First-principles data

Compound & System & Theory & Remark & Highest harmonic vibrational frequency of H [cm⁻¹] & Bader charge of H [e] \\
\hline
an O vacancy holding one H in amorphous InGaZnO4 (cooled at 3 K/ps) & charge +1, with H bonded to Ga at 1.63 Å, Zn at 1.97 Å, and 2.72 Å from the nearest O & r2SCAN & a learned potential made the glass; this method's wavenumbers just missed their lab check & 1583 & -0.43 \\